First-principles data

When a Ga atom (bonded to 4 O at 1.84 to 1.97 Å; 2.0 Å from the defect's centre; 2.4 Å into the amorphous InGaZnO4 from the interface) at an O vacancy (charge +2; 2.2 Å into the amorphous InGaZnO4 from the interface) in a stack of amorphous SiO2 on amorphous InGaZnO4 is calculated with HSE06 ΔSCF (remark: atoms' shifts narrowly missed their lab check; one small model of the interface; includes a wider rearrangement of the stack; an unsure alignment; the defect has rebonded away from its first site), the Ga 2p core-level shift with respect to the mean binding energy in the interior of a-InGaZnO₄ without the defect is 0.29 eV.
We ran rev-vdW-DF2 on an ordered monolayer of the carboxylic acid C9H18O2 (R-COOH → RCOO* + ½ H2, R = octyl) on clean RuAl(110) (3.99 × 10¹⁴ molecules/cm², 1 per cell) (remark: this kind of calculation missed its lab check; r2SCAN+rVV10's magnetism here may be an artefact; such tilts were far too large) and found that its inclination of the molecular tails to the surface normal is 46 °.
When the reaction Si-H + H2S → Si-SH + H2 of one molecule with one Si-H bond in a-Si:H (10% H, H₁₂Si₁₀₈ cell) (lowest among the bonds of this kind examined) is calculated with r²SCAN+rVV10 (remark: this method missed its lab check on reaction energies; a learned potential made the glass; some cells of the glass have a lower form), the reaction energy (relative to the gas-phase molecule and pristine glass, by-product in the gas phase, negative if exothermic) is -0.67 eV.
When H/ZrN(100) (single adatom, bare surface) is calculated with RPBE (remark: not checked against measurements; the program warned about an electronic state), the E_b of the adatom relative to the free atom (negative = bound) is -2.406 eV.
We ran r²SCAN with semicore states on an O atom (bonded to 3 In and 1 Ga at 1.92 to 2.23 Å) in a-InGaO (In:Ga = 3:1) (melt-quench model no. 6, without defects) (remark: such values missed their lab check; a learned potential made the glass; the sign means little, as η is near 1) and found that its ¹⁷O quadrupolar coupling constant C_Q is 1.60 MHz.
When the band of the rock of CH3 bonded to Ga (the higher in wavenumber of 2 such; 2 modes per cell) at the reacting site after the step Hf-O-H* + GaMe3 → Hf-O-GaMe2* + CH4 (earlier: HfCl4 binds at O-H and loses Cl as HCl, then H2O replaces the grafted group's Cl with OH, releasing HCl (three times)) on α-cristobalite SiO2(101) with 4.9 single silanols per nm² (1.6 nm² cell) is calculated with rev-vdW-DF2 (remark: such values missed their lab check in r2SCAN+rVV10; the product may have lower forms), the harmonic freq. (intensity-weighted avg.) is 746 1/cm.
When H₂O₂/HF oxidation of the Si-H bond in the SiGe cluster model Si(GeH₃)₃-H, in water (3 extra explicit H2O, preassociated etchant at 1 mol/L, concerted oxidation) is calculated with ωB97M-V/SMD//B3LYP-D4 (remark: this method missed its lab check), the electronic energy of the pre-reaction complex with respect to the separated reactants is -25.0 kJ mol⁻¹, the electronic energy of the transition state relative to the separated reactants (Si-O forms, H-O forms, Si-H breaks, O-O breaks and 4 H transfers) is 98.0 kJ/mol and the ΔE_elec of the product complex vs. separated reactants is -443.8 kJ mol⁻¹.
When Pca2₁ ZrO₂ ((011)-oriented film under +2% epitaxial (biaxial) strain, coherent switching in which polar and spacer layers interchange) is calculated with PBEsol (remark: not checked against measurements), the energy barrier to polarisation reversal, ΔE_b is 44.3 meV per formula unit and the spontaneous polarisation along c, taken as half the switched charge is 48.8 μC/cm2.
We ran r²SCAN + T-matrix and Boltzmann transport on a Ni interstitial in zinc blende BP (F4̄3m) (q = +1, S = 1/2, n_def = 1 × 10²⁰ cm⁻³, no scattering by free electrons or holes) (remark: this method missed its lab check on dopants that give free carriers; leaves out scattering by the defect's spin or reorientation; sensitive to a small gap between the defect's levels) and found that its LTC at room temperature with a 20 nm boundary MFP is 28.5 W m-1 K-1, its LTC at room temperature with a 100 nm boundary MFP is 65.6 W m-1 K-1 and its LTC at room temperature with a 1000 nm boundary MFP is 106 W m-1 K-1.
When an O atom (bonded to 1 In and 2 Ga; 3.37 Å from the defect) at interstitial H (charge +1; as a hydroxyl; nearest metals Ga at 2.4 Å, In at 2.6 Å, Ga at 2.7 Å, Ga at 2.7 Å and In at 3.2 Å) in a-InGaZnO (In:Ga:Zn = 3:2:1) is calculated with r2SCAN (remark: such values missed their lab check; a learned potential made the glass), the ¹⁷O quadrupolar coupling constant C_Q is 5.39 MHz and the EFG tensor asymmetry is 0.24.
When the aqueous oxidation of the Ga-As bond of Ga(OH)2(H2O)-AsH2 (a cluster model of GaAs) by H2O2 (6 further explicit waters, etchant at 1 mol/L, multistep oxidation) is calculated with ωB97M-V/SMD//B3LYP-D4 (remark: this method missed its lab check; probably too high, as this functional overestimates saddles with a long O-O bond; the metal has fewer neighbors than in many solids, so may react far more easily than its film; the metal may hold too few waters; ωB97M-V's barriers on metals are below measured ones), the gas-phase electronic energy component of the Gibbs free energy of activation at 25 °C is 97.9 kJ mol⁻¹, the continuum solvation correction ΔΔG_solv to the free-energy barrier at 25 °C is 17.4 kJ mol⁻¹, the zero-point energy contribution to the Gibbs free energy of activation at 25 °C is -3.8 kJ mol⁻¹, the thermal enthalpy contribution to ΔG‡ at 25 °C is -2.7 kJ mol⁻¹ and the −TΔ‡S (25 °C) is 8.0 kJ mol⁻¹.
When a N–Ge defect pair (N_O–Ge_Al) in sapphire (Al₂O₃) (charge +1, spin 1/2, about C1 symmetry, nucleus: O with 4 Al at 1.86 to 2.05 Å, 2.7 Å from the atom with the most spin, mean of 2 alike) is calculated with HSE06, the ¹⁷O principal hyperfine coupling constant (smallest in magnitude) is -5.38 MHz, the ¹⁷O principal hyperfine coupling constant (middle by magnitude) is -5.40 MHz, the oxygen-17 hyperfine interaction tensor eigenvalue farthest from zero is -27.9 MHz and the A_iso^core(¹⁷O) is 5.89 MHz.
When vanadium (V, which isn't a vacancy) on Si's site in zinc-blende SiGe (F-43m) (an ordered alloy, charge -1, spin 1, about Td symmetry, nucleus: V with 4 Ge at 2.47 Å, part of the defect and with the most spin) is calculated with HSE06 (remark: not checked against measurements), the ⁵¹V nuclear quadrupole coupling constant (NQCC) is 0.00 MHz.
We ran r²SCAN+rVV10 on rescaled r²SCAN geometries on interstitial S in Ni3Al (Pm-3m) (most stable site, S next to 6 Ni, S taken from S2 gas) (remark: not checked against measurements; run without spin, though r2SCAN would give the crystal moments) and found that its E_sol (no ZPE) is 0.53 eV and its solution energy including r2SCAN zero-point energy is 0.60 eV.
When CO on δ-Ni₂Si(100) in the b < a < c setting, Ni-terminated, precovered with Si (15.3 nm⁻²) (supercell area of 1.05 nm²) is calculated with RPBE//rev-vdW-DF2 (remark: the same calculation in rev-vdW-DF2 missed its lab check on clean surfaces; the surface itself rearranges), the adsorbate binding energy (negative = attractive) is 0.03 eV and the ΔΔE_ads vs. clean surface (positive = weaker binding) is 1.53 eV.
When initially bare α-MoO3(010), after adsorbing 5.4 HBr per nm² (1.29 nm² cell) is calculated with r²SCAN+rVV10 (remark: a rebuilt layer, which a real surface needn't reach; from a provisional projection; the slab may be too thin), the mean ICOHP of the intact Mo–O back bonds before modification, for surface Mo bonded to 1 Br of the added atoms is -5.62 eV and the mean ICOHP of remaining molybdenum–oxygen back bonds after the modification at surface Mo attached to 1 added Br is -6.42 eV.
We ran r2SCAN on a Cl–C defect pair (Cl_C–C_Si) in 4H-SiC (P6₃mc) (hexagonal (h) C site and quasicubic (k) Si site, spin moment 0 μB (q = +3) and 1 μB (q = +2), metastable at q = +2) (remark: this method missed its lab check) and found that its (+3/+2) CTL above the VBM is 0.55 eV and its (+3/+2) CTL below the CBM is 2.06 eV.
When an Y–B defect pair (Y_Al–B_Al) in wurtzite AlN (P6₃mc) (charge -1, spin 1/2, about Cs symmetry, nucleus: Y with 5 N at 2.16 to 2.62 Å, part of the defect, 3.17 Å from the atom with the most spin) is calculated with DD-PBE0 on HSE06 geometries (remark: the isotropic part lacks core polarization), the isotropic part of the ⁸⁹Y hyperfine tensor is -17.6 MHz and the anisotropic ⁸⁹Y hyperfine parameter b (A∥ = a + 2b) is -0.69 MHz.
When an In atom (bonded to 6 O; 3.92 Å from the defect) at interstitial H (charge +1; as a hydroxyl; nearest metals In at 2.5 Å, Ga at 2.5 Å, Zn at 2.9 Å, In at 2.9 Å and In at 3.1 Å) in a-InGaZnO (In:Ga:Zn = 5:1:3) is calculated with HSE06 on r²SCAN geometries (remark: such values missed their lab check, which had only other elements; a learned potential made the glass; includes a lasting rearrangement of the glass), the ¹¹⁵In C_Q is -373 MHz.
We ran G0W0@ωB97X-D3(BJ)//ωB97X-D3(BJ) on gaseous Nb(NtBu)(NEt2)2 (name: (tert-butylimido)bis(diethylamido)niobium) (remark: not checked against measurements) and found that its electron binding energy of occupied level 7, numbered downward from the highest with degenerate levels taken together is 11.2 eV, its electron binding energy of occupied level 8, numbered downward from the highest with degenerate levels taken together is 11.7 eV, its electron binding energy of occupied level 9, numbered downward from the highest with degenerate levels taken together is 11.7 eV, its electron binding energy of occupied level 10, numbered downward from the highest with degenerate levels taken together is 12.1 eV, its electron binding energy of occupied level 11, numbered downward from the highest with degenerate levels taken together is 12.5 eV and its electron binding energy of occupied level 12, numbered downward from the highest with degenerate levels taken together is 12.8 eV.
When vacancy-mediated Cd diffusion in VN (P6̄m2) (N-site substitutional–vacancy pair, vacancy also on the N site) is calculated with r2SCAN (remark: a structure wasn't relaxed in its final electronic state), the Bader charge on Cd at the saddle point is -0.40 e, the μ(Cd) at the transition state is 0 μB, the V_rel (saddle point) is 20.3 Å3, the minimum Cd-V distance at the transition state is 2.27 Å and the minimum Cd-N distance at the transition state is 2.62 Å.
We ran r²SCAN on HSE06 geometries on a vacancy–vacancy defect pair (Va_Y–Va_O) in C-type Y₂O₃ (charge -2, spin 1/2, on the Y site with 6 O at a mean 2.28 Å, about C1 symmetry, nucleus: O with 4 Y at 2.28 to 2.30 Å, 4.58 Å from the atom with the most spin) (remark: in a test radical the isotropic part was over 25% off the all-electron value) and found that its ¹⁷O A_iso is -12.1 MHz and its ¹⁷O dipolar hyperfine coupling T (A∥ = a_iso + 2T) is -2.03 MHz.
When a Zn atom (bonded to 4 O; 3.51 Å from the defect) at an O vacancy (charge 0; the missing O was bonded to 2 In and 2 Zn; nearest metals Zn at 1.6 Å, In at 1.9 Å, In at 2.4 Å, Zn at 2.6 Å and Ga at 3.3 Å) in amorphous In-Ga-Zn oxide (In:Ga:Zn = 1:1:2) is calculated with LAK on r²SCAN geometries (remark: such values missed their lab check; a learned potential made the glass), the ⁶⁷Zn quadrupolar coupling constant C_Q is -17.6 MHz.
When a surface N atom (bonded to 5 Ti, and to Hf of the adsorbate; 0.2 Å above the adsorbate-free surface's top heavy atom) beside intact adsorbed Hf(NEtMe)4 on pristine TiN(100) (coverage 0.56 × 10¹⁴ cm⁻²) is calculated with RPBE ΔSCF on r²SCAN+rVV10 geometries (remark: its lab check passed, but had no case like this), the E_B(N 1s) (E_F = 0, calibrated to one experimental line) is 397.28 eV and the nitrogen 1s core-electron binding energy shift (ΔCEBE) from the same level in the substrate is 0.06 eV.